DFT results

According to PET-OMAD-S (machine-learned potential), monoclinic HgHf2I2Br2 (space group C2/m) has a lowest optical phonon frequency at Γ (imaginary shown as negative) of 12.53 cm⁻¹.